First-principles data

Compound, Symmetry, Case, Method, Remark, Result
diamond (carbon), -, "vanadium on a lattice site, most favourable atomic arrangement for each defect charge", r²SCAN, -, "lowest principal value of the elastic dipole (positive if it expands the crystal) (charge +1, Fermi level at the valence band top) 8.9 eV; middle principal value of the elastic dipole (positive if it expands the crystal) (charge +1, Fermi level at the valence band top) 37.1 eV; highest principal value of the elastic dipole (positive if it expands the crystal) (charge +1, Fermi level at the valence band top) 37.1 eV"
monoclinic zirconium dioxide, -, "complex formed by Cl replacing O and interstitial O, most favourable atomic arrangement for each defect charge", DD-r²SCAN, the supercell may bias an open shell's anisotropy; not checked against measurements, "lowest principal value of the elastic dipole (positive if it expands the crystal) (charge -2, Fermi level at the valence band top) 9.3 eV; middle principal value of the elastic dipole (positive if it expands the crystal) (charge -2, Fermi level at the valence band top) 14.0 eV; highest principal value of the elastic dipole (positive if it expands the crystal) (charge -2, Fermi level at the valence band top) 21.2 eV"
diamond cubic Si, Fd-3m, "Ge on Si's site next to a vacancy of Si, in its lowest form at each charge", r²SCAN, the spin is unsure, "lowest principal value of the elastic dipole (positive if it expands the crystal) (charge -1, Fermi level at the valence band top) -21.6 eV; middle principal value of the elastic dipole (positive if it expands the crystal) (charge -1, Fermi level at the valence band top) -7.9 eV; highest principal value of the elastic dipole (positive if it expands the crystal) (charge -1, Fermi level at the valence band top) -1.5 eV"
HfO2, Pca21, "vacancy of O next to a vacancy of O, in its lowest form at each charge", HSE, the pair may not be bound; not checked against measurements, "lowest principal value of the elastic dipole (positive if it expands the crystal) (charge +4, Fermi level at the valence band top) -5.7 eV; middle principal value of the elastic dipole (positive if it expands the crystal) (charge +4, Fermi level at the valence band top) -0.2 eV; highest principal value of the elastic dipole (positive if it expands the crystal) (charge +4, Fermi level at the valence band top) 7.1 eV"
wurtzite aluminum nitride, P63mc, "complex formed by Hf replacing Al and O replacing N, most favourable atomic arrangement for each defect charge", HSE, not checked against measurements, "lowest principal value of the elastic dipole (positive if it expands the crystal) (charge -1, Fermi level at the valence band top) 9.5 eV; middle principal value of the elastic dipole (positive if it expands the crystal) (charge -1, Fermi level at the valence band top) 21.7 eV; highest principal value of the elastic dipole (positive if it expands the crystal) (charge -1, Fermi level at the valence band top) 21.7 eV"
wurtzite gallium(III) nitride, -, "Ag interstitial, most favourable atomic arrangement for each defect charge", HSE, not checked against measurements, "lowest principal value of the elastic dipole (positive if it expands the crystal) (charge +2, Fermi level at the valence band top) 24.8 eV; middle principal value of the elastic dipole (positive if it expands the crystal) (charge +2, Fermi level at the valence band top) 25.6 eV; highest principal value of the elastic dipole (positive if it expands the crystal) (charge +2, Fermi level at the valence band top) 26.0 eV"
beta-Si3N4, P63/m, "vanadium (V, which isn't a vacancy) on Si's site, in its lowest form at each charge", HSE, the supercell may bias an open shell's anisotropy; not checked against measurements, "lowest principal value of the elastic dipole (positive if it expands the crystal) (charge -1, Fermi level at the valence band top) 8.6 eV; middle principal value of the elastic dipole (positive if it expands the crystal) (charge -1, Fermi level at the valence band top) 15.2 eV; highest principal value of the elastic dipole (positive if it expands the crystal) (charge -1, Fermi level at the valence band top) 17.4 eV"
beta-gallium(III) oxide, C2/m, "complex formed by N replacing O and Si replacing Ga, most favourable atomic arrangement for each defect charge", r²SCAN, the pair may not be bound; the supercell may bias an open shell's anisotropy; not checked against measurements, "lowest principal value of the elastic dipole (positive if it expands the crystal) (charge +1, Fermi level at the valence band top) -6.5 eV; middle principal value of the elastic dipole (positive if it expands the crystal) (charge +1, Fermi level at the valence band top) -2.1 eV; highest principal value of the elastic dipole (positive if it expands the crystal) (charge +1, Fermi level at the valence band top) -1.6 eV"
4H-SiC, P63mc, "As on Si's site next to O on C's site, in its lowest form at each charge", DD-r²SCAN, the pair may not be bound; not checked against measurements, "lowest principal value of the elastic dipole (positive if it expands the crystal) (charge +3, Fermi level at the valence band top) -2.4 eV; middle principal value of the elastic dipole (positive if it expands the crystal) (charge +3, Fermi level at the valence band top) 4.9 eV; highest principal value of the elastic dipole (positive if it expands the crystal) (charge +3, Fermi level at the valence band top) 4.9 eV"
α-aluminum oxide, -, "oxygen divacancy, most favourable atomic arrangement for each defect charge", r²SCAN, not checked against measurements, lowest principal value of the elastic dipole (positive if it expands the crystal) (charge 0) -6.3 eV; middle principal value of the elastic dipole (positive if it expands the crystal) (charge 0) -2.4 eV; highest principal value of the elastic dipole (positive if it expands the crystal) (charge 0) -0.8 eV
zircon-type ZrSiO4, -, "vacancy on the Si sublattice, most favourable atomic arrangement for each defect charge", HSEsol, a doubtful state; the supercell may bias an open shell's anisotropy; not checked against measurements, "lowest principal value of the elastic dipole (positive if it expands the crystal) (charge -1, Fermi level at the valence band top) -3.9 eV; middle principal value of the elastic dipole (positive if it expands the crystal) (charge -1, Fermi level at the valence band top) 6.5 eV; highest principal value of the elastic dipole (positive if it expands the crystal) (charge -1, Fermi level at the valence band top) 12.3 eV"
InGaZnO4 (IGZO), P2/m, "complex formed by F replacing O and N replacing O, cation-ordered structure, lowest-energy configuration for each charge state", r²SCAN, the supercell may bias an open shell's anisotropy; not checked against measurements, "lowest principal value of the elastic dipole (positive if it expands the crystal) (charge +1, Fermi level at the valence band top) 3.9 eV; middle principal value of the elastic dipole (positive if it expands the crystal) (charge +1, Fermi level at the valence band top) 4.6 eV; highest principal value of the elastic dipole (positive if it expands the crystal) (charge +1, Fermi level at the valence band top) 10.1 eV"
ordered Hf0.5Zr0.5O2, Pc, "Al replacing Zr, ordered alloy, lowest-energy configuration for each charge state", HSE, not checked against measurements, "lowest principal value of the elastic dipole (positive if it expands the crystal) (charge -1, Fermi level at the valence band top) -8.3 eV; middle principal value of the elastic dipole (positive if it expands the crystal) (charge -1, Fermi level at the valence band top) -5.9 eV; highest principal value of the elastic dipole (positive if it expands the crystal) (charge -1, Fermi level at the valence band top) 4.1 eV"
sinoite (disilicon dinitride oxide), -, "complex formed by F replacing O and a vacancy on the N sublattice, most favourable atomic arrangement for each defect charge", DD-r²SCAN, not checked against measurements, "lowest principal value of the elastic dipole (positive if it expands the crystal) (charge -2, Fermi level at the valence band top) -13.4 eV; middle principal value of the elastic dipole (positive if it expands the crystal) (charge -2, Fermi level at the valence band top) 2.4 eV; highest principal value of the elastic dipole (positive if it expands the crystal) (charge -2, Fermi level at the valence band top) 11.8 eV"
ZB gallium(III) arsenide, -, "Sn replacing As, most favourable atomic arrangement for each defect charge", r²SCAN, -, lowest principal value of the elastic dipole (positive if it expands the crystal) (charge 0) 1.5 eV; middle principal value of the elastic dipole (positive if it expands the crystal) (charge 0) 7.8 eV; highest principal value of the elastic dipole (positive if it expands the crystal) (charge 0) 7.8 eV